Simulation summary

orthorhombic TiCu2 (Cmcm), (0 1 0) surface plane, 9.0 Å thick layer / HSE06 (remark: doubtful: it includes the strain energy of another functional's geometry) / surface energy: 1.9 J/m^2
tetragonal Mg3Zn2Sn (P4/mmm), (1 1 0) surface plane, 4.7 Å thick layer / PBEsol / surface energy: 0.7 J/m^2
BaTiRhP2 (I-4m2), (100) surface, 3.9 Å film / BEEF-vdW (remark: doubtful: it includes the strain energy of another functional's geometry) / surface energy: 1.2 J/m^2
tetragonal VRuNiGa (I-4m2), (1 0 0) surface plane, 5.7 Å thick layer / MACE-MPA-0 (machine-learned potential) / surface energy: 2.0 J/m^2
HfTiB4 (I-4m2), (100) surface, 6.4 Å film / PBEsol / surface energy: 4.0 J/m^2
tetragonal RuB (ruthenium monoboride) (I41md), (1 1 0) surface plane, 7.0 Å thick layer / HSE06 (remark: doubtful: it includes the strain energy of another functional's geometry) / surface energy: 2.9 J/m^2
Ir3Co (P-6m2), (11-20) surface, 8.1 Å film / optB88-vdW (remark: doubtful: it includes the strain energy of another functional's geometry) / surface energy: 3.4 J/m^2
tetragonal Ta3Mo5 (I4mm), (1 0 0) surface plane, 11.2 Å thick layer / HSE06 (remark: doubtful: it includes the strain energy of another functional's geometry) / surface energy: 3.1 J/m^2